DFT results

crystal	system	functional	remark	IR band intensity per simulation cell (electric field along the surface normal) [km/mol]
(2×1)-reconstructed Si(100) surface with each dimer capped by one OH and one H and all OH on the same side of the row	band of the Si-O stretch of OH bonded to Si (one mode per cell) at the reacting site before the step O-H* + MoO2Cl2 → O-MoO2Cl* + HCl, 1.2 nm² cell	rev-vdW-DF2	not checked against measurements	54